Calculated properties

α-cristobalite SiO2(101) with 4.9 single silanols per nm², band of the O-H stretch of hydrogen-bonded OH bonded to Si (one mode per cell) at the reacting site before the step O-HfCl(OH)2* + H2O → O-Hf(OH)3* + HCl (earlier: HfCl4 binds at O-H and loses Cl as HCl, then H2O replaces the grafted group's Cl with OH, releasing HCl (twice)), 1.6 nm² cell / r2SCAN+rVV10 (remark: such values missed their lab check in r2SCAN+rVV10; rough for a hydrogen-bonded group) / Morse estimate of the anharmonic vibrational wave number: 3158 cm-1